compound; space group; system; theory; remark; electron affinity [eV]
S7 Se1 Sn3 Ti1; No. 6; nanosheet, 2-layer; r2SCAN+D3(BJ); doubtful; 5.93
Sc3NO3; P21/m; (010) surface, 4.7 Å film; PBEsol; -; 2.95
(001)-oriented cesium tetrabromogallate surface; No. 62; 10.0 Å thick; r2SCAN; -; 3.25
(10-10)-oriented scandium sesquisulfide surface; No. 167; 3.7 Å thick; r2SCAN; -; 3.93
Bi2 In2 Sb2 Te9; No. 8; nanosheet, 1 monolayer; r2SCAN+D3(BJ); doubtful; 4.79
Cd4ZnSeTe4; Cm; (010) surface, 8.9 Å film; r2SCAN; -; 3.73
(010)-oriented Cd3 S2 Te1 surface; No. 44; 19.3 Å thick; LDA; -; 4.86
LiCaGaF6; P312; (11-20) surface, 7.6 Å film; PBEsol; -; 3.20
(11-20)-oriented Ba1 Ga1 H1 Sn1 surface; No. 156; 11.3 Å thick; WC; -; 3.36
(100)-oriented Cr1 K1 Li1 O4 surface; No. 82; 11.0 Å thick; r2SCAN; -; 2.90
YWN3; Cmcm; (001) surface, 9.0 Å film; HSE06; -; 4.59
(001)-oriented F6 Hg1 Pb2 surface; No. 71; 12.2 Å thick; r2SCAN; -; 3.18